{"compound": "amorphous InGaZnO4", "system": "O atom (neighbours Ga at 1.85 Å (which has 4 O), Zn at 1.89 Å (3 O), Zn at 1.98 Å (4 O); 3.93 Å from the defect) at an O vacancy (charge +2; the missing O was bonded to 2 Ga and 1 Zn; nearest metals Zn at 1.8 Å, Ga at 2.2 Å, Ga at 2.3 Å, Zn at 2.9 Å and Zn at 3.4 Å), 1 eV broadening, energy scale calibrated to ZnO's measured peak", "method": "r2SCAN with a full core hole", "remark": "such values missed their lab check; a learned potential made the glass", "E_onset (O K-edge, σ = 0.25 Mb) [eV]": 532.01, "E_centroid (O K-edge XAS, 528–548 eV) [eV]": 538.45, "O K-edge NEXAFS peak position (1st of 3) [eV]": 533.1, "O K-edge absorption peak energy (2nd of 3 peaks) [eV]": 535.6, "O K-edge absorption peak energy (3rd of 3 peaks) [eV]": 541.2}